Simulation summary

Within r²SCAN, Ir2RhNi in #12 is found to have an asymmetry parameter of the electric field gradient at Ni of 0.49 and a Rh-site V_zz of 2.94 ×10²¹ V/m².

Au3Sr2Ba2 in #199 was studied in r²SCAN, where its Au-site V_zz equals 17.7 ×10²¹ V/m², its asymmetry parameter of the electric field gradient at Au equals 0.95, its modulus of the gold nuclear quadrupole coupling e²Qq/h equals 235 MHz and its highest nuclear quadrupole resonance frequency of gold equals 134 MHz.

Within r²SCAN, a-Al0.7Y0.3O1.5 in contact with SiGe (remark: a learned potential made the glass; this method failed its lab check) is found to have a dielectric layer mass density of 3.710 g/cm³ and a high-frequency dielectric constant of the insulator of 3.046.

IrRhZr4 in #97 was studied in r²SCAN, where its Ir-site V_zz equals -16.4 ×10²¹ V/m², its asymmetry parameter of the electric field gradient at Ir equals 0.00, its modulus of the iridium nuclear quadrupole coupling e²Qq/h equals 324 MHz and its highest nuclear quadrupole resonance frequency of iridium equals 162 MHz.

Within r2SCAN+rVV10, germanium(II) sulfide in #51 is found to have an asymmetry parameter of the electric field gradient at Ge of 0.26.

PtScBa in #129 was studied in r2SCAN+rVV10, where its Ba-5d N(E_F) per eV per Ba atom equals 0.82, its Sc-3d N(E_F) per eV per Sc atom equals 0.85 and its Pt-5d N(E_F) per eV per Pt atom equals 0.089.

Within r2SCAN+rVV10 with HSE06 band edges, the Pd7Se4(100)/BiO2(100) interface (remark: this method failed a lab check: a barrier's change between two metals on one substrate) is found to have an E_c − E_F at the interface of 0.23 eV.

TiCoRhZn in F-43m was studied in r²SCAN, where its mean spins by Hirshfeld partitioning (Co) equals 0.90 μB.

ZnSr2Ba in #99 was studied in r²SCAN, where its plasma energy equals 2.57 eV, its root-mean-square Fermi velocity equals 4.06 ×10⁵ m/s, its product of electrical resistivity ρ and carrier mean free path λ equals 31.8 ×10⁻¹⁶ Ω m², its lowest Drude plasma frequency equals 2.21 eV, its highest plasma frequency ω_p in any direction equals 2.73 eV and its ρλ product along the best axis equals 28.1 ×10⁻¹⁶ Ω m².

Within r2SCAN with HSE06 band edges, Ba on In's site in BaIn2O4 in P21/c (site 4e at 0.44 0.25 0.45, in the growth that favours it most) is found to have a defect formation energy of the +1 charge state for E_F at the valence band edge of 0.93 eV and a defect formation energy of the -1 charge state for E_F at the valence band edge of 2.97 eV.

Within r²SCAN, IrCu3La6Sr2O16 in #12 is found to have a calculated band-gap energy (incl. SOC) of 0.44 eV.

Within r²SCAN, In2Sc5Sb in #140 is found to have a spin-wave stiffness coefficient of 651 meV Å² and a magnetic exchange stiffness (A_ex) of 3.2 pJ/m.

Within r2SCAN+U+rVV10, Cu2AuBr8 in C2/m is found to have an Au-site V_zz of -6.17 ×10²¹ V/m² and an asymmetry parameter of the electric field gradient at Au of 0.03.

cubic aluminium antimonide was studied in revTPSS, where its single-crystal elastic constant C33 equals 80.9 GPa, its single-crystal elastic constant C44 equals 37.9 GPa and its single-crystal elastic constant C66 equals 37.9 GPa. Experiment gives AlSb (F-43m) a C44 of 41.6 GPa (300 K).

Within r²SCAN, the 193Ir nuclear gamma resonance (NGR) spectrum of Ir4Rh5Ta4 in #87 is found to have a quadrupolar splitting for Ir of 0.79 mm/s, an Ir-site V_zz of 4.67 ×10²¹ V/m² and an asymmetry parameter of the electric field gradient at Ir of 0.75.

CdAg2SiSe2S2 in #5 was studied in r²SCAN, where its Si a-axis RMS displacement at 298 K equals 0.108 Å, its √⟨u_b²⟩ of Si at 298 K equals 0.103 Å, its √⟨u_c²⟩ of Si at 298 K equals 0.103 Å, its Se a-axis RMS displacement at 298 K equals 0.137 Å, its √⟨u_b²⟩ of Se at 298 K equals 0.146 Å and its √⟨u_c²⟩ of Se at 298 K equals 0.143 Å.

Within r²SCAN, PtIrFeV in #47 is found to have an asymmetry parameter of the electric field gradient at V of 0.14 and an asymmetry parameter of the electric field gradient at Fe of 0.06.

Within r2SCAN with spin–orbit coupling, Cu2PtPd6 in #136 is found to have a m_orb(Pt) for M ∥ c of 0.169 μ_B, a m_orb(Cu) for M ∥ c of 0.000 μ_B, a m_orb(Pt) for M ∥ [110] of 0.161 μ_B and a m_orb(Cu) for M ∥ [110] of 0.002 μ_B.

Within r²SCAN, Zn3AuMg4 in #166 is found to have an Au-site V_zz of 1.43 ×10²¹ V/m², an asymmetry parameter of the electric field gradient at Au of 0.00, a modulus of the gold nuclear quadrupole coupling e²Qq/h of 18.9 MHz and a highest nuclear quadrupole resonance frequency of gold of 9.47 MHz.

Within r2SCAN+rVV10, the 197Au nuclear gamma resonance (NGR) spectrum of SnAu2Te in #11 is found to have a quadrupolar splitting for Au of 2.26 mm/s, an Au-site V_zz of 19.9 ×10²¹ V/m² and an asymmetry parameter of the electric field gradient at Au of 0.66.

Within r²SCAN, Au2PdBa8 in #12 is found to have an Au-site V_zz of -6.79 ×10²¹ V/m² and an asymmetry parameter of the electric field gradient at Au of 0.19.

Within r2SCAN+rVV10, Sb(0001) bonded to Ga2O3(100) (β-gallia type) is found to have a film–substrate separation of 3.03 Å.

Within r2SCAN with HSE06 band edges, the point defect Ge(i) in Sr3GeO5 in #130 (remark: further charges may be stable) is found to have a classical barrier for nonradiative hole capture in charge state 0 of 0.27 eV.

S on F's site in RhF3 in R-3c was studied in r2SCAN with HSE06 band edges, where its (0/-1) defect level below the bottom of the conduction band equals 0.27 eV.